First-principles data

The initial uptake of W(CO)6 after the inhibitor butanethiol (100 Pa; a full layer wherever it stays) on pristine TiN(100) against an amorphous SiO2 surface carrying 4.1 OH groups per nm² (under 10 Pa of precursor) was studied in transition-state theory on optB88-vdW//r2SCAN+rVV10 (no better than guessing on published processes) (remark: r2SCAN+rVV10 missed its lab check on sticking probabilities; first steps on ideal surfaces, not a film's selectivity; one patch of a glass that a learned potential made; the slab has a lower form; this approach missed its lab check on selectivity; uptake on TiN(100) may be too low), where its log10 of the uptake rate on TiN(100) over that on SiO2 at 150 °C equals -54.3, its log10 of the uptake rate on TiN(100) over that on SiO2 at 250 °C equals -44.2 and its log10 of the uptake rate on TiN(100) over that on SiO2 at 350 °C equals -37.3.